Calculated properties

Crystal	Space group	System	Method	Density of states within about 0.2 eV of the Fermi energy [states/eV per atom]
tetragonal CuZn₅	P4/mmm	-	r2SCAN	0.303
B2 AlRe	-	keeping the MnAl lattice	PBEsol+SOC	1.013